Simulation summary

With HSE06, we obtain for Ac2O3 (C2/m) a calculated least direct gap of 4.76 eV and a calculated band gap with spin-orbit coupling of 4.51 eV.
With HSE06, we obtain for NaAlSn4Ge (P1) a calculated least direct gap of 1.25 eV.
Calculations on ZrSiO4 (zirconium silicate) (I41/amd, #141) with HSE06 yield a calculated least direct gap of 6.73 eV.
Calculations on AlSbTe3 (R3m, #160) with HSE06+D3 yield a calculated least direct gap of 1.38 eV, a density of 5.71 g/cm³ and an energy above competing phases of 66 meV/atom.
With HSE06, we obtain for Ge3SiO8 (P3221) a calculated least direct gap of 5.88 eV and a calculated band gap with spin-orbit coupling of 5.85 eV.
With HSE06, we obtain for La2(SeO3)3 (lanthanum selenite) (Cc, #9) a calculated least direct gap of 5.39 eV.
Calculations on Ge3Te2Se (Pnma, #62) with HSE06 yield a calculated least direct gap of 0.61 eV.
Calculations on Ba3Cu2O6 (Cmmm, #65) with HSE06+D3 yield a calculated least direct gap of 2.02 eV, a calculated band gap with spin-orbit coupling of 1.89 eV, a density of 5.92 g/cm³ and an energy above competing phases of 105 meV/atom.